Simulation summary

Formula & Symmetry & Method & Result \\
\hline
ScNi$_{2}$In & P6$_{3}$/mmc & DFT-r2SCAN & resistivity × MFP, worst axis 16.1 ×10⁻¹⁶ Ω m² \\
CrTi$_{2}$Te$_{6}$ & P$\bar{3}$m1 & r2SCAN+rVV10 & resistivity × MFP, worst axis 83.1 ×10⁻¹⁶ Ω m²; transport spin polarisation -1 % \\
Mn$_{2}$RhIr$_{9}$ & P4/mmm & DFT-r2SCAN & resistivity × MFP, worst axis 14.6 ×10⁻¹⁶ Ω m² \\
La2VZnN & P4/mmm & DFT-r2SCAN & resistivity × MFP, worst axis 26.5 ×10⁻¹⁶ Ω m² \\
Ca$_{2}$MgPtO$_{6}$ & P2$_{1}$/c & DFT-r2SCAN & resistivity × MFP, worst axis 42.2 ×10⁻¹⁶ Ω m²; transport spin polarisation -99 % \\
SrCa$_{2}$Ag$_{2}$Sn$_{2}$ & R$\bar{3}$m & DFT-r2SCAN & resistivity × MFP, worst axis 153 ×10⁻¹⁶ Ω m² \\
Y5MgAl3 & P63/mcm & DFT-r2SCAN & resistivity × MFP, worst axis 35.4 ×10⁻¹⁶ Ω m² \\
LaScNi$_{2}$Si$_{2}$ & P$\bar{3}$m1 & DFT-r2SCAN & resistivity × MFP, worst axis 19.0 ×10⁻¹⁶ Ω m² \\
Sc$_{4}$BiSb$_{2}$ & I$\bar{4}$2d & DFT-r2SCAN & resistivity × MFP, worst axis 100 ×10⁻¹⁶ Ω m²; transport spin polarisation 94 % \\
Y$_{5}$PdGa$_{2}$ & Pbam & DFT-r2SCAN & resistivity × MFP, worst axis 71.6 ×10⁻¹⁶ Ω m² \\
LaAuGa & C2/m & DFT-r2SCAN & resistivity × MFP, worst axis 25.6 ×10⁻¹⁶ Ω m² \\
KAuSn$_{3}$ & I4mm & DFT-r2SCAN & resistivity × MFP, worst axis 35.4 ×10⁻¹⁶ Ω m² \\
UPt$_{2}$Ge$_{2}$ & P4/nmm & DFT-r2SCAN & resistivity × MFP, worst axis 35.5 ×10⁻¹⁶ Ω m² \\
dinickel nitride (Ni$_{2}$N) & P4/mmm & DFT-r2SCAN & resistivity × MFP, worst axis 10.5 ×10⁻¹⁶ Ω m² \\
Sr2PdPt2 & C2/c & DFT-r2SCAN & resistivity × MFP, worst axis 44.0 ×10⁻¹⁶ Ω m² \\
ordered BaGa$_{1.5}$Al$_{0.5}$ & Cm & DFT-r2SCAN & resistivity × MFP, worst axis 107 ×10⁻¹⁶ Ω m² \\